Calculated properties

amorphous Ta2O5 surface with OH at an areal density of 4.7 nm⁻², Zr atom (in C9H24N3Zr; bonded to 3 N, and to 2 O of the surface) of the adsorbed product of the step O-H* + Zr(NEtMe)4 → O-Zr(NEtMe)3* + HNEtMe, at a coverage of 0.79/nm² by r2SCAN ΔSCF on r2SCAN+rVV10 geometries (remark: its lab check passed, but had no case like this; one small patch, and a learned potential made the glass; the surface is metastable, as it has a lower form; its calibration, in a metal, may not carry over; the product may have lower forms; less sure for a transition metal in a compound) -> core-level Zr 3d5/2 binding energy (from the vacuum level of the adsorbate-free surface, calibrated to one measured line) 185.32 eV
Mo(N(CH3)2)4* -> Mo(CH3NCH2)(N(CH3)2)3* + H* on Mo(110) with 9.1×10¹⁴ CO cm⁻² preadsorbed, 1.75 nm² surface supercell by RPBE//rev-vdW-DF2 -> activation barrier from the adsorbed reactant 0.52 eV
wurtzite gallium(III) nitride, scandium atom occupying a gallium lattice site paired with a boron atom occupying a gallium lattice site, charge +1, spin 1/2, about Cs symmetry, nucleus: N with 4 Ga at 1.93 to 1.96 Å, 2.98 Å from the atom with the most spin, mean of 2 alike by hybrid DFT (HSE06) -> net p spin on the atom (in its PAW sphere) 0.034 electrons
reaction AlH3(N(CH3)3)* → AlH3* + N(CH3)3* on Ir(111) precovered with 3.1 acac per nm², 1.61 nm² cell, acac: acetylacetonate by RPBE//rev-vdW-DF2 (remark: the layer has a lower arrangement that the search missed; the barrier may be far too high, as the path may not begin at the reactant's lowest pose; the layer rearranges into a higher form than its reference, and a lower one may exist; the search may have missed a lower arrangement of the layer; only an estimate, as no saddle converged; the clean surface's cell may differ in width; the clean surface's value is doubtful) -> energy of the transition state less that on the clean surface, both relative to the gas 1.05 eV
1T-hafnium disulphide, boron atom occupying a sulfur lattice site, optimal growth conditions for doping, B at -0.16 eV and S at -1.23 eV on a chemical-potential scale where the pure elements are 0 by r2SCAN+rVV10 with HSE06 band edges (remark: not converged with the cell's size; an unsure finite-size correction; not checked against measurements) -> formation energy with Fermi level at valence band top (charge +5) -0.49 eV
Zr single atom + V_Se(top) + V_Se(bottom), nearest pair, in free-standing 1T-PtSe2 monolayer by HSE06+rVV10 on r2SCAN+rVV10 geometries (remark: not checked against measurements; may not be converged; assumes that the spin changes freely; leaving the opening costs more) -> barrier to pass through the sheet from where it lands 0.95 eV
the reaction Mo(PF3)6(g) + Si2H6(g) → MoSi2(s) + 6 PF3(g) + 3 H2(g) by r2SCAN+rVV10//rev-vdW-DF2 (remark: this method missed its lab check, putting depositions too far uphill) -> reaction free energy with each gas at 1 bar (200 °C) -3.00 eV, reaction free energy with each gas at 1 bar (300 °C) -4.01 eV, reaction free energy with each gas at 1 bar (400 °C) -5.01 eV
Fe3 cluster on freestanding monolayer MoS2 with one in 16 top S atoms missing, adsorbed without reacting with the surface by r2SCAN+rVV10 (remark: this method missed its lab check; rests on an intact structure that is metastable against reacting with the surface) -> energy of the heaped or upright form less the flat-lying form 0.67 eV
ordered Hf0.5Zr0.5O2 in Pc, no. 7, nitrogen atom occupying an oxygen lattice site paired with an aluminum atom occupying a hafnium lattice site, polar orthorhombic phase, Hf and Zr in alternate (001) planes, charge -1, spin 1/2, on the O site with 2 Hf and 1 Zr at a mean 2.11 Å, about C1 symmetry, nucleus: O with 1 Al at 1.99 Å, 1 Hf at 2.01 Å and 1 Zr at 2.14 Å, 2.64 Å from the atom with the most spin by PBEsol on HSE06 geometries (remark: this charge is never the stable one; the sign means little, as η is near 1) -> quadrupole coupling eQVzz/h of ¹⁷O -1.34 MHz
SiO2(101) (α-cristobalite, 4.9 single silanols/nm²), band of the Si-O stretch of O bonded to Hf and Si (mixed with the Hf-O stretch of O bonded to Hf and Si; one mode per cell) at the reacting site before the step O-Hf(OMe)3* → O-HfH(OMe)2* + H2C=O (earlier: Hf(OMe)4 monomer binds at O-H and loses OMe as MeOH), 1.6 nm² supercell by r2SCAN+rVV10 (remark: such values missed their lab check in r2SCAN+rVV10) -> harmonic wavenumber 1042 cm-1, harmonic wavenumber with D in place of H 1036 cm-1
GaAs (space group F-43m) doped with Hf to 1.4×10²¹ cm⁻³ (6.25% substitution of Ga), periodic dopants in charge state q = 0, undoped lattice parameters from r2SCAN, w/o SOC by DFT (r2SCAN) (remark: not checked against measurements) -> shift of the valence band edge on doping (aligned at the host's cores) -0.220 eV, spectral weight kept by the valence band edge 89 %, share of the valence band edge on Hf 5.6 %, spin splitting of the valence band edge (minority minus majority) 0.019 eV, shift of the conduction band edge on doping (aligned at the host's cores) 0.125 eV, spectral weight kept by the conduction band edge 90 %
amorphous indium-zinc oxide (1:2 In:Zn), Zn atom (bonded to 4 O; 3.87 Å from the defect) at an O vacancy holding two H (charge +2; as one H on metal and a hydroxyl; the missing O was bonded to 1 In and 3 Zn; nearest metals Zn at 1.7 Å, In at 1.9 Å, Zn at 2.2 Å, Zn at 2.7 Å and In at 3.3 Å) by LAK on r2SCAN geometries (remark: such values missed their lab check; a learned potential made the glass; the sign means little, as η is near 1) -> quadrupole coupling C_Q of ⁶⁷Zn -13.5 MHz
Si(001)/SiO2 interface, model 2, Si dangling bond (backed by three Si, a model of the Pb1 centre) with added H near the interface, at a depth of 1.1 Å in the Si from interface 2 by DFT (r2SCAN) (remark: one site in one model; a lower structure may be missing; the same calculation in HSE06 missed its lab check) -> binding energy (positive if bound) relative to a free H atom (charge 0 before and after) 3.32 eV, binding energy (positive if bound) relative to a free H atom (Fermi level at the VBM of Si) 3.32 eV, binding energy (positive if bound) relative to a free H atom (Fermi level at mid-gap of Si) 3.32 eV, binding energy (positive if bound) relative to a free H atom (Fermi level at the CBM of Si) 3.32 eV
interstitial B at the Σ9 (221)[1-10] symmetric tilt grain boundary in fluorite CoSi2, Γ = 1/1.27 atoms/nm² by RPBE (remark: not checked against measurements; it's nearly two separate defects in one place) -> segregation energy from its most stable form, which pushes one Co off its site into an interstice, in bulk CoSi2 (negative if bound) (most stable site) -0.07 eV
Cl_O in amorphous In-Ga oxide (In:Ga = 2:1) by DD-PBE0 (remark: a learned potential made the glass; not checked against measurements; only 4 of 8 sites gave a value; the sites that gave a value needn't be typical; some of the neutral vacancies are shallow in r2SCAN, and may ionise in a larger cell) -> standard deviation over sites of the Fermi level, counted upwards from the conduction band minimum, at which the ion takes two electrons and parts into a neutral O vacancy and a distant ion (charge +1) 0.34 eV
cubic gallium(III) arsenide, lithium at an interstitial site paired with a beryllium atom occupying a gallium lattice site, charge-state-specific ground-state geometry by DD-r2SCAN -> lowest principal value of the elastic dipole (positive if it expands the crystal) (charge 0) -3.1 eV, middle principal value of the elastic dipole (positive if it expands the crystal) (charge 0) -2.2 eV, highest principal value of the elastic dipole (positive if it expands the crystal) (charge 0) -2.2 eV
aniline adsorbed on bare Si(111), with adatoms and rest atoms (2×2), molecular adsorbate, areal density 0.65 nm⁻² by r2SCAN+rVV10 (remark: this method missed its lab check) -> adsorption energy (negative if bound) -1.24 eV
wurtzite AlN in P63mc, C on N's site next to Ti on Al's site, charge 0, C3v symmetry, atom: the defect's C, with 1 Ti and 3 Al as neighbours by HSE06 at r2SCAN's lattice -> single-atom (Einstein) wavenumber (stiffest axis, with all other atoms held) 774 cm-1
MgZnO2 in Pmc21, Mo on Mg's site, an ordered alloy by DFT (r2SCAN) -> distance from the Mo atom to its nearest neighbour, O (charge +4) 1.79 Å, displacement of the Mo atom from the lattice site (charge +4) 0.06 Å, distance from the Mo atom to its nearest neighbour, O (charge +3) 1.84 Å, displacement of the Mo atom from the lattice site (charge +3) 0.17 Å, distance from the Mo atom to its nearest neighbour, O (charge +2) 1.93 Å, displacement of the Mo atom from the lattice site (charge +2) 0.27 Å
hydroxyl-covered (0001) face of alpha-Al2O3 bearing 15.3 bridged OH groups per square nanometre, Ti atom (in ClTi; bonded to Cl, and to 3 O of the surface) of the adsorbed product of the step O-H* + (O)2TiCl2* → (O)3TiCl* + HCl (earlier: TiCl4 binds at O-H and loses Cl as HCl, then the grafted group loses Cl as HCl to another O-H), at a coverage of 0.73/nm² by PBEsol ΔSCF on r2SCAN+rVV10 geometries (remark: not checked against measurements; the product may have lower forms; less sure, as electrons probably drifted into a level that the hole pulls down; less sure for a transition metal in a compound) -> core-level Ti 2p3/2 binding-energy shift (relative to Ti bonded to 4 Cl in gaseous TiCl4) -3.69 eV
c-indium sesquioxide, titanium atom occupying an indium lattice site paired with a nitrogen atom occupying an oxygen lattice site, charge 0, C1 symmetry, local vibrational mode: the highest of 3, mainly a stretch of Ti-N by DFT (r2SCAN) (remark: its lab check passed, but had no case like this; the structure may be metastable in r2SCAN) -> isotope shift of the harmonic wavenumber (¹⁵N in place of ¹⁴N at the defect's N) -19.4 cm-1, isotope shift of the harmonic wavenumber (⁴⁶Ti in place of ⁴⁸Ti at a Ti 1.85 Å from the defect's N) 1.5 cm-1
ZnO:Ta (P6₃mc) with [Ta] = 5.9×10²⁰ cm⁻³ (1.39% of Zn sites), neutral dopants in a periodic supercell, lattice constants fixed at the undoped r2SCAN values, 3m site symmetry, without SOC by DFT (r2SCAN) (remark: not checked against measurements; another form is close in energy, and other methods may prefer it) -> Fermi level above the conduction band edge (undoped host with as many electrons in rigid bands) 0.869 eV, density of states at the Fermi level (undoped host with as many electrons in rigid bands) 1.4e+21 per eV per cm³
rock-salt magnesia, scandium atom occupying a magnesium lattice site paired with an aluminum atom occupying a magnesium lattice site, charge +1, spin 1/2, about C2v symmetry, nucleus: O with 6 Mg at 2.07 to 2.11 Å, 4.73 Å from the atom with the most spin, mean of 2 alike by DD-PBE0 on HSE06 geometries -> isotropic ¹⁷O hyperfine coupling a -2.91 MHz, axial ¹⁷O hyperfine coupling b (A∥ = a + 2b) -0.21 MHz, quadrupole coupling eQVzz/h of ¹⁷O 0.27 MHz, net spin on the atom (in its Voronoi cell) 0.001 electrons
amorphous indium-gallium oxide (1:5 In:Ga), Ga atom (bonded to 4 O at 1.80 to 1.88 Å) (the lower in coupling of 2 such), pristine, quenched model 3 by r2SCAN with semicore states (remark: such values missed their lab check; a learned potential made the glass) -> quadrupole coupling C_Q of ⁷¹Ga -14.8 MHz